A Ga atom (neighbours O at 1.80, 1.80, 1.88 and 1.91 Å; nearest metal Zn at 2.97 Å; 2.62 Å from the defect) at an O vacancy (charge +2; the missing O was bonded to 2 In and 1 Ga; nearest metals In at 2.1 Å, In at 2.5 Å, Ga at 2.6 Å, Ga at 3.2 Å and Zn at 3.6 Å) in low-density amorphous InGaZnO4 (5.53 g/cm³) was studied in LAK ΔSCF on r²SCAN geometries (remark: not checked against measurements; a learned potential made the glass; includes a lasting rearrangement of the glass; without the cell's charged background, about 0.2 eV higher per unit of positive charge), where its Ga 2p chemical shift in binding energy, referenced to the average of all Ga sites in the defect-free film equals 0.13 eV.
A Ga atom (neighbours O at 1.83, 1.85 and 1.85 Å; H at 1.68 Å; nearest metal In at 3.04 Å; 1.68 Å from the defect) at an O vacancy holding one H (charge +1; as H on metal; the missing O was bonded to 1 In, 1 Ga and 2 Zn; nearest metals Ga at 1.8 Å, Zn at 2.0 Å, Zn at 2.4 Å, In at 2.6 Å and Zn at 3.5 Å) in a-InGaZnO (In:Ga:Zn = 2:1:3) was studied in HSE06 ΔSCF on r²SCAN geometries (remark: not checked against measurements; a learned potential made the glass; without the cell's charged background, about 0.2 eV higher per unit of positive charge), where its Ga 2p chemical shift in binding energy, referenced to the average of all Ga sites in the defect-free film equals 0.37 eV.
A Ga atom (neighbours O at 1.84, 1.98, 1.98 and 2.01 Å; H at 1.60 Å; nearest metal Ga at 2.92 Å; 1.6 Å from the defect) at an O vacancy holding two H (charge 0; as two H on metals; the missing O was bonded to 3 Ga; nearest metals Ga at 1.6 Å, Ga at 1.8 Å, Ga at 2.7 Å, Ga at 2.8 Å and Ga at 3.4 Å) in non-crystalline Ga2O3 was studied in LAK ΔSCF on r²SCAN geometries (remark: not checked against measurements; a learned potential made the glass), where its Ga 2p chemical shift in binding energy, referenced to the average of all Ga sites in the defect-free film equals 0.04 eV.
A Ga atom (with a share of the trapped electrons; neighbours O at 1.94, 1.97 and 1.98 Å; nearest metal Zn at 2.46 Å; 1.47 Å from the defect) at an O vacancy (charge 0; the missing O was bonded to 1 In, 1 Ga and 2 Zn; nearest metals Ga at 1.5 Å, Zn at 1.5 Å, Zn at 2.3 Å, In at 2.7 Å and Ga at 3.4 Å) in a-InGaZnO (In:Ga:Zn = 1:3:2) was studied in LAK ΔSCF on r²SCAN geometries (remark: not checked against measurements; a learned potential made the glass), where its Ga 2p chemical shift in binding energy, referenced to the average of all Ga sites in the defect-free film equals -0.10 eV.
Within HSE06 ΔSCF on r²SCAN geometries, a Ga atom (with a share of the trapped electrons; neighbours O at 1.84, 1.91 and 1.92 Å; nearest metal In at 2.62 Å; 1.52 Å from the defect) at an O vacancy (charge 0; the missing O was bonded to 2 In and 1 Ga; nearest metals Ga at 1.5 Å, In at 1.7 Å, In at 2.7 Å, Ga at 3.1 Å and Ga at 3.2 Å) in amorphous indium-gallium oxide (1:1 In:Ga) (remark: not checked against measurements; a learned potential made the glass) is found to have a Ga 2p chemical shift in binding energy, referenced to the average of all Ga sites in the defect-free film of -0.24 eV.
Within LAK ΔSCF on r²SCAN geometries, a Ga atom (neighbours O at 1.89, 1.91, 2.04, 2.05 and 2.09 Å; nearest metal Ga at 3.02 Å; 3.66 Å from the defect) at interstitial H (charge +1; as a hydroxyl; nearest metals Ga at 2.4 Å, In at 2.5 Å, Ga at 2.6 Å, In at 2.7 Å and Ga at 2.8 Å) in amorphous In-Ga oxide (In:Ga = 1:2) (remark: not checked against measurements; a learned potential made the glass; without the cell's charged background, about 0.2 eV higher per unit of positive charge) is found to have a Ga 2p chemical shift in binding energy, referenced to the average of all Ga sites in the defect-free film of 0.13 eV.